formula  space group  system  functional  electronic DOS in a window of about ±0.2 eV centered on the Fermi energy [states/eV per atom]  Fermi-surface average of vF [10⁵ m/s]  mean in-plane stress (negative in compression) [GPa]
Nb2CN  #123  +1% biaxial strain in the (001) plane, other dimensions held  PBEsol  0.438  7.949  7.749